Calculated properties

| Formula | Symmetry | Case | Method | Result |
|---|---|---|---|---|
| cubic Ni3Si | #221 | molybdenum diffusing by the vacancy mechanism, on Ni's site, paired with a vacancy of Ni | DFT (r2SCAN) | Bader charge of Mo (at the transition state) 0.65 e; magnetic moment of Mo (at the transition state) 0.42 μB; relaxation volume (at the transition state) 6.0 Å³; shortest Mo-Ni distance (at the transition state) 2.43 Å; shortest Mo-Si distance (at the transition state) 2.60 Å |
| Ti3SiC2 | P63/mmc | Mo migration by the vacancy mechanism, on Si's site, paired with a vacancy of Si | DFT (r2SCAN) | Bader charge of Mo (at the transition state) -0.87 e; magnetic moment of Mo (at the transition state) 0 μB; relaxation volume (at the transition state) 2.4 Å³; shortest Mo-Ti distance (at the transition state) 2.40 Å; shortest Mo-Si distance (at the transition state) 2.56 Å |